Task: estimate the DFT-PBEsol result for Fe2SrP2 [I4/mmm].
Answer: K0 97 GPa

Task: estimate the SevenNet-0 (machine-learned potential) result for ZnNiSi [P4_2/mmc].
Answer: K0 121 GPa

Q: What does Stillinger-Weber (force field) give for Hg2Cd3Te5 [R3m]?
A: The K0 is 42 GPa.

Task: estimate the DFT-PBEsol result for Al2In3P5 [I-4m2].
Answer: K0 75 GPa

Q: What does PET-OMat-S (machine-learned potential) give for Pb2BaS3 [P-3m1]?
A: The K0 is 47 GPa.

Task: estimate the DFT-PBEsol result for Al6OsFe2Ti2Hf [Cm].
Answer: K0 165 GPa

Task: estimate the DFT-PBEsol result for SnHf2N [R3m].
Answer: K0 163 GPa

Q: What does DFT-PBEsol give for V2HfC2 [R-3m]?
A: The K0 is 225 GPa.

Q: What does DFT (r2SCAN) give for WGe2 [I4/mmm]?
A: The K0 is 191 GPa.

Q: What does PET-OMAD-S (machine-learned potential) give for Ga5Al3Sb7As [Pm]?
A: The K0 is 51 GPa.

Q: What does DFT-PBEsol give for CoReB2 [Amm2]?
A: The K0 is 346 GPa.

Task: estimate the MACE-MPA-0 (machine-learned potential) result for LuSrO4 [Cm].
Answer: K0 71 GPa

Task: estimate the PET-OMat-S (machine-learned potential) result for InZn2Sc [P4/mmm].
Answer: K0 69 GPa

Task: estimate the DFT-PBEsol result for SnGaAl3As2Se [Cm].
Answer: K0 59 GPa

Q: What does BEEF-vdW give for SnSi5 [I-4m2]?
A: The K0 is 76 GPa.

Q: What does MACE-MPA-0 (machine-learned potential) give for Ba2Se3S [P1]?
A: The K0 is 31 GPa.